Calculated properties

## ordered Ti0.5Zr0.5O2 (space group Cmmm)
WC results
remark: doubtful: it includes the strain energy of another functional's geometry
energy difference ΔE with respect to the R-3m phase: -90.60 meV per atom

## Ni3Fe (space group Pmmn)
DFT-PBE results
remark: doubtful: it includes the strain energy of another functional's geometry
energy difference ΔE with respect to the R-3m phase: -60.90 meV per atom

## ordered Sc0.5In0.5N (space group Pna21)
DFT-r2SCAN results
remark: doubtful: it includes the strain energy of another functional's geometry
energy difference ΔE with respect to the R-3m phase: 34.29 meV per atom

## ordered CdSe0.5Te0.5 (space group P3m1)
DFT-PBEsol results
energy difference ΔE with respect to the R-3m phase: -100.8 meV per atom

## HfSnSe4 (space group Cmmm)
PET-OMAD-S (machine-learned potential) results
energy difference ΔE with respect to the R-3m phase: -19.55 meV per atom

## 1T-FeCl2 (space group P-3m1), initially C2/m
DFT-PBEsol results
remark: doubtful: it includes the strain energy of another functional's geometry
energy difference ΔE with respect to the R-3m phase: 0.78 meV per atom

## ordered Mg0.75Zn0.25O (space group Pm-3m)
DFT-PBEsol results
energy difference ΔE with respect to the R-3m phase: -6.56 meV per atom

## graphite (C) (space group P63/mmc)
AIREBO (force field) results
remark: doubtful: it includes the strain energy of another functional's geometry
energy difference ΔE with respect to the R-3m phase: -0.43 meV per atom

## zincblende GaP (space group F-43m)
GFN1-xTB (tight binding) results
energy difference ΔE with respect to the R-3m phase: -150.8 meV per atom

## AgCoO2 (space group P63mc)
DFT-PBE results
energy difference ΔE with respect to the R-3m phase: 3.18 meV per atom

## PbC (space group P63/mmc)
PET-MAD-S 1.6 (machine-learned potential) results
energy difference ΔE with respect to the R-3m phase: 989.5 meV per atom

## rocksalt MgO
MACE-MPA-0 (machine-learned potential) results
energy difference ΔE with respect to the R-3m phase: -58.83 meV per atom